Calculations on BiS6Sb3 in Cm, monoclinic (pressure: 0.5 GPa) with rVV10 (remark: doubtful) yield a longest distance from Bi to its first shell of neighbours of 2.924 Å.
Calculations on the Ni-Bi compound NiBi2 in C2/m, monoclinic (pressure: 1 GPa) with r2SCAN yield a longest distance from Bi to its first shell of neighbours of 2.900 Å and a change in volume of -2.172 %.
Calculations on the Rb-Li-Bi compound Rb2LiBi in Cmcm, orthorhombic (biaxially strained by -2% in the (001) plane) with HSE06 yield a longest distance from Bi to its first shell of neighbours of 2.735 Å and a strain normal to the (001) plane of 1.596 %.